At the r2SCAN+rVV10 shifted to the HSE06 gap level, La₃AsS₆ (Cmc2₁) shows a long-wavelength index of refraction of 2.50, an electronic dielectric constant of 6.23, a RI at 589 nm of 2.69, a Δn(λ → ∞) of 0.008, a birefringence Δn at 589 nm of 0.055 and an Abbe value of 8.1.
According to r2SCAN shifted to the HSE06 gap, brownmillerite Sr₂In₂O₅ has a long-wavelength index of refraction of 1.91, an electronic dielectric constant of 3.64, a RI at 589 nm of 1.96, a Δn(λ → ∞) of 0.035, a birefringence Δn at 589 nm of 0.042 and a direct optical absorption onset E_onset at 1 μm⁻¹ of 3.38 eV.